Computed values

At the HISS level, a free-standing 2D crystal of RhBr3 (rhodium(III) bromide) in C2/m, no. 12 (2 layers thick) (remark: doubtful) shows a reciprocal of the direction-averaged inverse hole effective mass of 2.517 m_0.
At the LDA level, NaSe in P63/mmc (remark: doubtful: the gap is so narrow that the bands may be inverted) shows a reciprocal of the direction-averaged inverse hole effective mass of 0.272 m_0.
According to PBEsol, Mg2AlGa3S4Se4 in P1, no. 1 (remark: doubtful) has a reciprocal of the direction-averaged inverse hole effective mass of 0.989 m_0.
At the PBEsol level, ScIn2Ga2N5 in Cm, no. 8 (remark: doubtful) shows a reciprocal of the direction-averaged inverse hole effective mass of 0.491 m_0.
At the r2SCAN level, Sr2InGaO5 in Ima2, no. 46 (remark: doubtful) shows a reciprocal of the direction-averaged inverse hole effective mass of 0.717 m_0.
At the PBEsol level, ZnIn4P4S in R3m, no. 160 shows a reciprocal of the direction-averaged inverse hole effective mass of 0.160 m_0.
According to r2SCAN+D3(BJ)-ATM, CdI2-type calcium iodide has a reciprocal of the direction-averaged inverse hole effective mass of 0.783 m_0.
According to BLYP, NaLi3S4 in C222 has a reciprocal of the direction-averaged inverse hole effective mass of 0.806 m_0.
According to rVV10, a sheet of Sb2STe2 in Pm (2 layers) (remark: doubtful) has a reciprocal of the direction-averaged inverse hole effective mass of 2.161 m_0.
According to HSE06, SrSO2 in Aea2, no. 41 has a reciprocal of the direction-averaged inverse hole effective mass of 1.572 m_0.
According to r2SCAN+D3(BJ), InSbSe in Cm, no. 8 has a reciprocal of the direction-averaged inverse hole effective mass of 0.593 m_0.
According to WC, K5LiSb2 in R-3m (remark: doubtful) has a reciprocal of the direction-averaged inverse hole effective mass of 1.119 m_0.
According to PBEsol, tetragonal calcium titanate in I4/mcm, no. 140 (remark: doubtful) has a reciprocal of the direction-averaged inverse hole effective mass of 1.963 m_0.
At the PBEsol level, Ba2PdPtS12 in P-1, no. 2 shows a reciprocal of the direction-averaged inverse hole effective mass of 0.854 m_0 and a BaPtS6–BaPdS6 mixing energy (P-1 endmembers as reference) of 0.350 meV/atom.
Experiment gives TiO2 (anatase, I41/amd) a hole mass of 0.8 m_e. At the revTPSS level, TiO2 (titanium dioxide) in P6222, no. 180 (remark: doubtful) shows a reciprocal of the direction-averaged inverse hole effective mass of 1.716 m_0.
At the TASK level, Mg2ZnCdS4 in Cm shows a reciprocal of the direction-averaged inverse hole effective mass of 0.721 m_0.
According to MGGAC, Sc4SiGeO10 in I-4m2, no. 119 has a reciprocal of the direction-averaged inverse hole effective mass of 2.038 m_0.
According to PBEsol, Ca8As4BrClI2 in P2/m, no. 10 has a reciprocal of the direction-averaged inverse hole effective mass of 0.547 m_0.
According to TASK, a free-standing 2D crystal of Ga2SeS in Pm, no. 6 (layer number N = 1) (remark: doubtful) has a reciprocal of the direction-averaged inverse hole effective mass of 3.524 m_0.
According to r2SCAN, Cs2SbOF5 in I4mm, no. 107 (remark: doubtful) has a reciprocal of the direction-averaged inverse hole effective mass of 3.440 m_0.
At the PBEsol level, BaSrPbF6 in Imm2, no. 44 shows a reciprocal of the direction-averaged inverse hole effective mass of 2.998 m_0, a shear modulus (VRH average) of 26.61 GPa, an E_VRH of 70.78 GPa, an ω_max(Γ) of the simulation cell of 316.3 cm-1, a Ba2PbF6–Sr2PbF6 mixing energy (Immm endmembers as reference) of 5.875 meV/atom and a Poisson's ratio (Voigt–Reuss–Hill average) of 0.330.
According to r2SCAN, Ba3Lu4O9 in R3, no. 146 has a reciprocal of the direction-averaged inverse hole effective mass of 1.145 m_0.
At the r2SCAN+D3(BJ)-ATM level, KNaTl2O2 in Cm, no. 8 shows a reciprocal of the direction-averaged inverse hole effective mass of 1.451 m_0.
According to r2SCAN+D3(BJ)-ATM, In2Ga4Te3S3 in Cm (remark: doubtful) has a reciprocal of the direction-averaged inverse hole effective mass of 0.535 m_0.